According to DFT-PBEsol, PtIn4 (Pm-3m) has a volume per atom of 27.2 Å³ per atom. According to WC, LaCuNiGe2 (I-4m2) has a volume per atom of 17.3 Å³ per atom. At the DFT-PBEsol level, monoclinic Pb4Mg2S3Se3 (C2/m, monoclinic) shows a volume per atom of 24.5 Å³ per atom. According to hybrid DFT (HSE06), rhombohedral ordered In0.2Al0.8P (R3m, rhombohedral) has a volume per atom of 21.5 Å³ per atom.